Simulation summary

monoclinic HfO2 in P21/c, Cu on Hf's site, charge 0, spin 1/2, about C1 symmetry, nucleus: Hf with 7 O at 2.04 to 2.25 Å, 3.49 Å from the atom with the most spin | DD-PBE0 on HSE06 geometries (remark: hardly checked against measurements for such a metal; a lower, rearranged state exists; the isotropic part lacks core polarization) | isotropic component of the ¹⁷⁷Hf hyperfine tensor -5.72 MHz | b(¹⁷⁷Hf) in A∥ = a + 2b 0.36 MHz